Computed values

Ba2SrIn4O9 [R32] / DFT-r2SCAN / enthalpy of formation: -2.2 eV/atom
NaAg2YCl6 [R-3] / DFT-HSE06 / enthalpy of formation: -1.6 eV/atom
Gd2MnCo2 [Immm] / MS-B86bl (remark: doubtful: it includes the strain energy of another functional's geometry) / enthalpy of formation: -0.1 eV/atom
TiNi2Si2 [P4/mbm] / DFT-HSE06 (remark: doubtful: it includes the strain energy of another functional's geometry) / enthalpy of formation: -0.5 eV/atom
Hf4C2AsTe [P-6m2] / SevenNet-l3i5 (machine-learned potential) / enthalpy of formation: -0.9 eV/atom
Na2PdF6 [P-3m1] / DFT-PBEsol / enthalpy of formation: -2.0 eV/atom
AuCu2Zn [I-4m2] / DFT-HSE06 / enthalpy of formation: -0.2 eV/atom
Ag4TeSe [P4mm] / r2SCAN+D3(BJ) / enthalpy of formation: 0.0 eV/atom
AlCo3Pt2 [P2/m] / AM05 (remark: doubtful: it includes the strain energy of another functional's geometry) / enthalpy of formation: -0.2 eV/atom
Au5Al [P4/mmm] / DFT-HSE06 (remark: doubtful: it relaxed to a cell whose proportions differ from the given one's by over 8%) / enthalpy of formation: -0.1 eV/atom
Cu2InAlSe4 [I-4] / PET-MAD-S 1.6 (machine-learned potential) / enthalpy of formation: -0.7 eV/atom
Hf3Ta2NbC6 [P-3m1] / DFT-HSE06 (remark: doubtful: it includes the strain energy of another functional's geometry) / enthalpy of formation: -0.9 eV/atom
Zr2GaC [P63/mmc] / WC / enthalpy of formation: -0.8 eV/atom
MgZnSe2 [R3m] / DFT (LDA) (remark: doubtful: it includes the strain energy of another functional's geometry) / enthalpy of formation: -0.9 eV/atom
WS3 [Imma] / DFT-r2SCAN / enthalpy of formation: -0.3 eV/atom
LaLi4In [Cmmm] / r2SCAN+SOC / enthalpy of formation: -0.2 eV/atom